Computed values

crystal & symmetry & theory & remark & energy of formation [eV/atom] \\
\hline
TaMo2WSe8 & Pmm2 & LDA & doubtful: it includes the strain energy of another functional's geometry & -0.7 \\
monoclinic Pt4S2Se3Te3 & Cm, #8 & rVV10 & - & -0.3 \\
tetragonal ordered Ba0.5Sr0.5Te & P4/mmm, #123 & rev-vdW-DF2 & doubtful: it includes the strain energy of another functional's geometry & -1.8 \\
orthorhombic LaNi3Zn2 & Cmcm, #63 & PBEsol & - & -0.3 \\
monoclinic Cu3AgCd2I8 & C2, #5 & r²SCAN & - & -0.6 \\
monoclinic Hf5ZrIr4Cu2 & C2/m, #12 & PBEsol & doubtful: it relaxed to a cell whose proportions differ from the given one's by over 8% & -0.7 \\
triclinic CsKCd2SbAs & P1, #1 & HSE06 & - & -0.5 \\
orthorhombic WRhPt & Imm2, #44 & PBEsol & - & -0.3 \\